{"compound": "the second transition state in the aqueous cleavage of the Si-N bond of SiH-NH at a corner of the cage Si4(NH)6, whose other corners bear H (a cluster model of silicon nitride) by water (helped by H3PO4)", "system": "3 further explicit waters, etchant at 1 mol/L, associative path; at this point: Si-N breaks and H transfer", "method": "ωB97M-V/SMD//B3LYP-D4", "Si–N(leaving group) Wiberg bond index": 0.36, "IAO partial charge of the central Si [e]": 1.48, "IAO atomic charge on the departing N atom [e]": -0.96}